DFT results

At the DFT-HSE06 level, Ca-Hf co-doped wurtzite Al0.67Sc0.33N with 8.33% Ca and 8.33% Hf on the cation sites (single-domain, fully relaxed Al24Sc16Hf4Ca4N48 supercell, one special quasi-random structure) (remark: not checked against measurements) shows an e31 of -0.74 C m⁻², an e15 of -0.19 C m⁻² and an e31,f of -3.56 C m⁻².
At the RPBE on rescaled r2SCAN geometries level, a self-supporting film (orientation (110), thickness 0.68 nm) of tungsten disilicide (WSi2) in I4/mmm (thickness: 3 atomic layers, top-side adsorbate: ordered Cl at 5.6 atoms/nm², temperature: 300 K, transport direction: [1-10]) (remark: not checked against measurements) shows a conductance per unit width in the ballistic limit of 4.89 G₀/nm, a specific ballistic conductance Gb/A of 0.551 ×10¹⁵ S/m², a ballistic conductance per unit area relative to bulk of 4.15, a conductivity relative to bulk at the same constant relaxation time of 2.02, a majority-spin ballistic conductance fraction G_maj/(G_maj + G_min) of 49 % and a ballistic conductance relative to the clean film along the same crystal direction of 0.669.
According to DFT-PBEsol, C substituting for Si at the Σ9 (221)[1-10] symmetric tilt grain boundary in fluorite CoSi2 (one impurity atom per 1.27 nm²) (remark: not checked against measurements) has a ΔW_sep per solute atom (Rice-Wang), solute at the most stable site of either fracture surface, negative for embrittlement of 0.01 eV.
At the LC-ωPBE-D3(BJ)/SMD//B3LYP-D4 level, the reaction of aqueous HF with Ge(SiH3)2(OH)-H (a cluster model of SiGe) that breaks the Ge-H bond (1 M etchant, 3 more waters treated explicitly, associative channel) (remark: this method missed its lab check) shows a Gibbs free energy of the reactant complex relative to the separated reactants at 25 °C of 16.1 kJ/mol, a G_rel of the 1st TS (Ge–F formation with 4-fold H transfer, 25 °C, separated reactants as reference) of 62.0 kJ/mol, a free energy of the adduct intermediate relative to the isolated reactants at 25 °C of 10.6 kJ/mol, a Gibbs energy ΔG of the second TS (germanium–hydrogen bond cleavage and 4 hydrogen transfers) relative to the separate reactants at 25 °C of 128.4 kJ/mol and a free energy of the product complex with respect to the isolated reactants at 25 °C of 1.7 kJ/mol.
At the optB88-vdW//rev-vdW-DF2 level, PF3 on N-precovered Ru(0001) (3.8 N/nm²) (slab area 1.59 × 10⁻¹⁴ cm² per cell) (remark: the same calculation in rev-vdW-DF2 missed its lab check on clean surfaces; the clean surface's cell may differ in width) shows a change in adsorption energy relative to the clean surface (positive = weaker binding) of 0.17 eV.
According to optB88-vdW//rev-vdW-DF2, COOH(ads) → CO2(ads) + H(ads) on the Mo(110) surface (remark: not checked against measurements) has a ΔE_rxn (species adsorbed separately) of -0.86 eV.
According to PBEsol ΔSCF on HSE06 geometries, an O atom (bonded to 2 Si at 1.61 to 1.62 Å with an angle of 161°; 6.2 Å into the amorphous SiO2 from the interface) in a stack of a-Al2O3 on a-SiO2 (remark: atoms' shifts narrowly missed their lab check; one small model of the interface; includes this model's interface dipole) has an EB − ⟨EB⟩ for O 1s (average taken inside the amorphous Al2O3) of 0.52 eV, an initial-state O 1s core-level shift with respect to the average line position inside the a-Al2O3 of -0.16 eV and a core-hole screening contribution to the O 1s shift with respect to the average line in the interior of the amorphous Al2O3 of 0.68 eV.
According to HSE06//r2SCAN+rVV10, initially bare amorphous InGaZnO4, after replacing 6.0 O per nm² by S (1.16 nm² cell) (remark: a rebuilt layer, which a real surface needn't reach; one patch of a glass that a learned potential made) has an E_VBM − E_vac for the upper half of the slab of -7.25 eV and a LUMO level of the upper half of the slab relative to vacuum of -4.80 eV.
According to rev-vdW-DF2, the reaction NH* → H* + N* on Al-terminated Al3Ta(110) (remark: this method missed its lab check) has a forward activation barrier from the adsorbed reactant of 1.68 eV.
At the transition-state theory on RPBE//r2SCAN+rVV10 level, the etch step (*O)3Si(OH) + H2O(g) → (*O)2Si(OH)2 + *OH (H2O breaking the Si-O back bond) on α-cristobalite SiO2(101) with 4.9 ≡Si-OH per nm² (one OH per surface Si bearing it) (periodic surface cell, 1.63 nm² in area) (remark: r2SCAN+rVV10 missed its lab check on barriers) shows a log10 of the reaction rate per free site (s⁻¹) from the gas at 1 Torr and 25 °C of -22.5, a log10 of the reaction rate per free site (s⁻¹) from the gas at 1 Torr and 250 °C of -12.2, a log10 of the reaction rate per free site (s⁻¹) from the gas at 1 Torr and 600 °C of -6.6, a log10 k_ads→TS (s⁻¹) at 25 °C, adsorbed state as reactant of -17.1, a log10 k_ads→TS (s⁻¹) at 250 °C, adsorbed state as reactant of -4.5 and a log10 k_ads→TS (s⁻¹) at 600 °C, adsorbed state as reactant of 2.1.
According to r2SCAN-D4//PBE0-D3(BJ), the gas-phase reaction SiMe3(NHEt) → SiMe3(NH2) + C2H4 (remark: not checked against measurements) has a one-step activation enthalpy at 298 K of 274.2 kJ/mol.
According to ωB97X-D3(BJ), the gas-phase reaction WF6 + Si(NH2)4 → W(NHSi(NH2)3)F5 + HF (second reactant: a molecular model of an amino group; surface modeled: silicon nitride) has an entropy of reaction at 298 K and 1 bar of 9.7 J/(mol K) and a ZPE correction to ΔH_rxn of -9.3 kJ/mol.
At the r2SCAN+rVV10 level, an isolated slab with 5 metal-atom layers built from bulk P21/c HfO2 in the (111) orientation (each surface carrying 1 added NH3 per 49 Å²) (remark: not checked against measurements; sensitive to the arrangement of H) shows an absolute vacuum-level difference between the two surfaces of 0.00 eV and a change in ionization potential relative to the bare film (from the bulk VBM, averaged over both surfaces) of -1.22 eV.
At the DFT-r2SCAN level, regular Hf-O bond near the a-HfO2/a-InGaZn4O7 interface (0.9 Å into the amorphous HfO2 from interface 1, total charge 0, reaction: Hf-O + H2 → Hf-H + H-O) (remark: one path at one site in one model; the reactants have a lower arrangement; not checked against measurements) shows a forward reaction barrier of 0.22 eV and a reaction energy of -0.59 eV.
According to detailed balance with unit sticking on rev-vdW-DF2, iPr-dad adsorbed on Ni/Si-terminated NiSi(111) (iPr-dad: 1,4-diisopropyl-1,4-diazabutadiene) (remark: this method missed its lab check on binding energies; the surface itself rearranges) has a log10 of the thermal desorption rate constant k_des in s⁻¹ at 200 °C of -15.9, a log10 of the thermal desorption rate constant k_des in s⁻¹ at 300 °C of -9.5 and a log10 of the thermal desorption rate constant k_des in s⁻¹ at 400 °C of -5.1.
According to r2SCAN + T-matrix and Boltzmann transport, an antimony substitutional on boron in c-boron arsenide (1 × 10²⁰ cm⁻³ defects in the +1 charge state, 1 unpaired electron each, excluding scattering by free carriers) (remark: this method missed its lab check on dopants that give free carriers; leaves out scattering by the defect's spin or reorientation) has a relative decrease in lattice thermal conductivity κL at 300 K of 92 % and a Δ(1/κ) at 300 K of 8.4 m K/kW.
At the r2SCAN+rVV10 level, tetragonal (P42/nmc) Hf0.5Zr0.5O2 with Ga on 6.25% of the cation sites and compensating vacancies on 1.56% of the O sites (clamped to the polar phase's (111) plane at +2% biaxial strain, in its own lowest orientation, one quasi-random Hf15Zr15Ga2O63 cell) (remark: the tetragonal cell is distorted, and is tetragonal only on average) shows an average Bader charge per Ga atom of 1.99 e, an average Bader charge per Hf atom of 2.72 e, an average Bader charge per Zr atom of 2.70 e and an average Bader charge per O atom of -1.35 e.
According to LAK on r2SCAN geometries, an O atom (bonded to 4 Zn; 3.15 Å from the defect) at an O vacancy holding two H (charge +2; as one H on metal and a hydroxyl; the missing O was bonded to 1 Ga and 2 Zn; nearest metals Ga at 1.8 Å, Zn at 1.9 Å, Zn at 2.9 Å, Ga at 3.3 Å and Zn at 3.4 Å) in amorphous multicomponent oxide with In, Ga and Zn cations in a mole ratio of 1:1:4 (remark: such values missed their lab check; a learned potential made the glass) has a ¹⁷O quadrupole coupling C_Q (eQV_zz/h) of 1.54 MHz.
At the RPBE + defect scattering theory level, a silver substitutional on aluminum in scandium trialuminide (Al3Sc) in Pm-3m (remark: not checked against measurements) shows a specific residual resistivity (dilute limit) of 5.46 μΩ cm per at.%.
At the LAK on r2SCAN geometries level, an O atom (bonded to 3 In; to 4 In without the defect; 2.15 Å from the defect) at an O vacancy (charge +2; the missing O was bonded to 4 In; nearest metals In at 2.1 Å, In at 2.3 Å, In at 2.3 Å, In at 2.6 Å and Zn at 3.0 Å) in amorphous In-Zn oxide (In:Zn = 1:1) (remark: such values missed their lab check; a learned potential made the glass) shows a ¹⁷O quadrupole coupling C_Q (eQV_zz/h) of 3.87 MHz.
According to r2SCAN with a full core hole, an O atom (neighbours Zn at 1.87 Å (which has 4 O), In at 2.16 Å (6 O), In at 2.25 Å (5 O), In at 2.26 Å (5 O); 2.75 Å from the defect) at an O vacancy (charge +2; the missing O was bonded to 3 In and 1 Zn; nearest metals In at 2.2 Å, In at 2.2 Å, In at 2.4 Å, Zn at 2.9 Å and In at 3.6 Å) in amorphous multicomponent oxide with In, Ga and Zn cations in a mole ratio of 2:1:1 (1 eV broadening applied, energy calibrant: measured ZnO peak) (remark: such values missed their lab check; a learned potential made the glass; includes a lasting rearrangement of the glass) has a leading-edge position of the O K-edge XAS at σ_abs = 0.25 Mb of 531.59 eV, an absorption-weighted mean photon energy ⟨E⟩ at the O K edge from 528 to 548 eV of 538.55 eV, an oxygen K-edge absorption peak energy (1st of 4 peaks) of 533.8 eV, an absorption peak position E_peak at the O K edge (peak 2 of 4) of 538.4 eV, an oxygen K-edge NEXAFS peak position (3rd peak out of 4) of 541.7 eV and an E_peak (O K-edge XAS, peak 4 of 4) of 543.6 eV.
According to harmonic transition-state theory on rev-vdW-DF2, CH3C(CH)CH2* + O* → CH3C(CH)CH* + OH* on W(110) (remark: this method missed its lab check on barriers) has a log10 of the forward rate constant in s⁻¹ at 200 °C, per site at unit coverages of 0.3, a log10 of the forward rate constant in s⁻¹ at 300 °C, per site at unit coverages of 2.6, a log10 of the forward rate constant in s⁻¹ at 400 °C, per site at unit coverages of 4.1 and a log10 of the reverse rate constant in s⁻¹ at 300 °C, per site at unit coverages of 8.6.
According to B3LYP-D4/C-PCM, the first intermediate in the aqueous cleavage of the Si-Si bond of Si(OH)3-SiH3 (a cluster model of silicon) by F⁻ (6 further explicit waters, etchant at 1 mol/L, associative path; at this point: adduct) has an internuclear distance of the scissile Si–Si bond to the leaving group of 2.359 angstrom, a length of the new Si-F bond of 1.793 angstrom and an angle θ between the newly formed bond and the bond to the leaving group (LG) of 85 °.
According to LAK on r2SCAN geometries, an O atom (neighbours Ga at 1.88 Å (which has 4 O), Ga at 1.89 Å (3 O), Ga at 1.92 Å (4 O); 2.89 Å from the defect) at an O vacancy (charge +1; the missing O was bonded to 3 Ga; nearest metals Ga at 1.8 Å, Ga at 1.8 Å, Ga at 1.9 Å, Ga at 3.4 Å and Ga at 3.5 Å) in amorphous Ga2O3 (remark: not checked against measurements; a learned potential made the glass; this form is never the stable one in HSE06) has an isotropic component of the ¹⁷O hyperfine tensor of -62.1 MHz, a ¹⁷O hyperfine coupling Axx (smallest-magnitude principal value) of -49.4 MHz, an intermediate-magnitude principal component of the oxygen-17 hyperfine interaction of -49.9 MHz and a largest-magnitude principal component of the oxygen-17 hyperfine interaction of -87.1 MHz.